Computed values

## Y4Rh4Si7 (space group Cm)
r2SCAN results
E_f: -1.02 eV/atom